copper (Cu) in Fm-3m, interstitial O paired with Ti substituting for Cu, 108 atoms in the defect-free supercell | PBEsol on rescaled r2SCAN geometries (remark: not checked against measurements; only an order of magnitude, with no vibrational entropy) | base-10 logarithm of the mass-action constant for pair formation at 100 °C (dilute solution, concentrations per host atom): 18.5 | base-10 logarithm of the mass-action constant for pair formation at 400 °C (dilute solution, concentrations per host atom): 10.6
aluminum (Al) in Fm-3m, pair of hydrogen interstitials, 108 atoms in the defect-free supercell | r²SCAN (remark: not checked against measurements; only an order of magnitude, with no vibrational entropy) | base-10 logarithm of the mass-action constant for pair formation at 100 °C (dilute solution, concentrations per host atom): 1.4 | base-10 logarithm of the mass-action constant for pair formation at 400 °C (dilute solution, concentrations per host atom): 0.9
ruthenium (Ru) in P6_3/mmc, interstitial C paired with Ti substituting for Ru, 96 atoms in the defect-free supercell | PBEsol on rescaled r2SCAN geometries (remark: not checked against measurements; only an order of magnitude, with no vibrational entropy) | base-10 logarithm of the mass-action constant for pair formation at 100 °C (dilute solution, concentrations per host atom): 7.4 | base-10 logarithm of the mass-action constant for pair formation at 400 °C (dilute solution, concentrations per host atom): 4.4
iridium (Ir) in Fm-3m, pair of nitrogen interstitials, 108 atoms in the defect-free supercell | r²SCAN (remark: not checked against measurements; the interaction reaches far, so further shells and periodic images may matter; only an order of magnitude, with no vibrational entropy) | base-10 logarithm of the mass-action constant for pair formation at 100 °C (dilute solution, concentrations per host atom): 4.4 | base-10 logarithm of the mass-action constant for pair formation at 400 °C (dilute solution, concentrations per host atom): 2.4
molybdenum (Mo) in Im-3m, interstitial N paired with Ti substituting for Mo, 108 atoms in the defect-free supercell | PBEsol on rescaled r2SCAN geometries (remark: not checked against measurements; the interaction reaches far, so further shells and periodic images may matter; only an order of magnitude, with no vibrational entropy) | base-10 logarithm of the mass-action constant for pair formation at 100 °C (dilute solution, concentrations per host atom): 7.8 | base-10 logarithm of the mass-action constant for pair formation at 400 °C (dilute solution, concentrations per host atom): 4.5